Simulation summary

With HSE06 on r2SCAN geometries, we obtain for hexagonal SiC (4H, P6₃mc) with 1.3×10²¹ Zn atoms/cm³ occupying 2.78% of the C positions (periodic supercell, dopant charge state q = 0, h site next to 4 Si, undoped r2SCAN cell parameters, site point group 3m, SOC not included) (remark: not checked against measurements; another form is close in energy, and other methods may prefer it; one dopant per cell can't show mixed charge states) a number of free carriers per dopant in the host's bands of 0.00.
Calculations on HfS2 in space group P-3m1 doped to 6.2×10²⁰ cm⁻³ with As on the S sublattice (2.08% of sites) (bulk layered material, ordered neutral dopants, lattice constants fixed at pristine r2SCAN+rVV10 values, SOC neglected) with r2SCAN on r2SCAN+rVV10 geometries (remark: not checked against measurements; one dopant per cell can't show mixed charge states) yield a number of free carriers per dopant in the host's bands of 0.00.
Calculations on InP (F-43m) with Tl on 1.56% of the In sites (3.1×10²⁰ cm⁻³) (periodic array of neutral dopants, at the undoped r2SCAN+rVV10 lattice, no spin-orbit coupling) with LAK on r2SCAN geometries (remark: not checked against measurements) yield a number of free carriers per dopant in the host's bands of 0.00.
With HSE06 on r2SCAN geometries, we obtain for V-doped SnO2 (P42/mnm, 4.17% of Sn sites substituted, 1.1×10²¹ cm⁻³) (periodic charge-neutral doping, pristine r2SCAN lattice constants, SOC not included) (remark: not checked against measurements; one dopant per cell can't show mixed charge states) a number of free carriers per dopant in the host's bands of 0.00.
With TASK on r2SCAN geometries, we obtain for Si3Ge:Pb (P-4m2, [Pb] = 3.8×10²⁰ cm⁻³, 3.12% of Ge sites) (ordered alloy, periodically repeated neutral dopants, lattice constants fixed at the undoped r2SCAN values, no SOC) (remark: not checked against measurements) a number of free carriers per dopant in the host's bands of 0.00.
Calculations on α-Ga2O3 (R-3c) doped with Mo on 1.56% of the Ga sites (6.5×10²⁰ cm⁻³) (periodic charge-neutral doping, pristine r2SCAN lattice constants, SOC not included) with LAK on r2SCAN geometries (remark: not checked against measurements; one dopant per cell can't show mixed charge states) yield a number of free carriers per dopant in the host's bands of 0.00.
With r²SCAN, we obtain for hexagonal SiC (4H, P6₃mc) with 3.0×10²¹ Se atoms/cm³ occupying 6.25% of the C positions (periodic supercell, dopant charge state q = 0, h site next to 4 Si, undoped r2SCAN cell parameters, site point group 3m, SOC not included) (remark: not checked against measurements; the structure may be peculiar to so small a cell; another form is close in energy, and other methods may prefer it; one dopant per cell can't show mixed charge states) a number of free carriers per dopant in the host's bands of 0.00.
With LAK on r2SCAN geometries, we obtain for indium-doped ZnTe (F-43m) with a dopant concentration of 5.6×10²⁰ atoms/cm³ (3.12% of the zinc replaced) (ordered doping with neutral centers, lattice parameters constrained to undoped r2SCAN+rVV10 values, excluding spin-orbit coupling) (remark: not checked against measurements; one dopant per cell can't show mixed charge states) a number of free carriers per dopant in the host's bands of 0.00.
With LAK on r2SCAN+rVV10 geometries, we obtain for 2H-WS2 (space group P63/mmc) with C replacing 2.08% of the S atoms (7.7×10²⁰ cm⁻³) (bulk layered material, ordered neutral dopants, lattice constants fixed at pristine r2SCAN+rVV10 values, SOC neglected) (remark: not checked against measurements; one dopant per cell can't show mixed charge states) a number of free carriers per dopant in the host's bands of 0.00.
With TASK on r2SCAN+rVV10 geometries, we obtain for 2H-MoTe2 (space group P63/mmc) with Sn replacing 4.17% of the Mo atoms (5.4×10²⁰ cm⁻³) (bulk layered material, ordered neutral dopants, lattice constants fixed at pristine r2SCAN+rVV10 values, SOC neglected) (remark: not checked against measurements; one dopant per cell can't show mixed charge states) a number of free carriers per dopant in the host's bands of 0.00.
Calculations on Si3Ge:N (P-4m2, [N] = 2.5×10²⁰ cm⁻³, 0.694% of Si sites) (ordered alloy, periodic charge-neutral dopants, site bordering 4 Si, lattice of the undoped alloy from r2SCAN, site point group m, no spin-orbit coupling) with r²SCAN (remark: not checked against measurements; one dopant per cell can't show mixed charge states) yield a number of free carriers per dopant in the host's bands of 0.00.
With LAK on r2SCAN geometries, we obtain for tin-doped AlSb (F-43m) with a dopant concentration of 2.7×10²⁰ atoms/cm³ (1.56% of the aluminum replaced) (ordered doping with neutral centers, lattice parameters constrained to undoped r2SCAN+rVV10 values, excluding spin-orbit coupling) (remark: not checked against measurements; one dopant per cell can't show mixed charge states) a number of free carriers per dopant in the host's bands of 0.00.
Calculations on yttrium-doped InAs (F-43m) with a dopant concentration of 5.6×10²⁰ atoms/cm³ (3.12% of the indium replaced) (ordered doping with neutral centers, lattice parameters constrained to undoped r2SCAN+rVV10 values, excluding spin-orbit coupling) with TASK on r2SCAN geometries (remark: not checked against measurements) yield a number of free carriers per dopant in the host's bands of 0.00.
With r²SCAN, we obtain for germanium-doped TiO2 in the anatase (I41/amd) structure (Ge on 1.56% of Ti sites, 4.6×10²⁰ Ge atoms per cm³) (periodic charge-neutral doping, pristine r2SCAN lattice constants, SOC not included) (remark: not checked against measurements) a number of free carriers per dopant in the host's bands of 0.00.
Calculations on Mo_Sn-doped Zn2SnO4 (P4122) at 25% site fraction, 3.1×10²¹ Mo/cm³ (periodic charge-neutral doping, pristine r2SCAN lattice constants, SOC not included) with HSE06 on r2SCAN geometries (remark: not checked against measurements; one dopant per cell can't show mixed charge states) yield a number of free carriers per dopant in the host's bands of 0.00.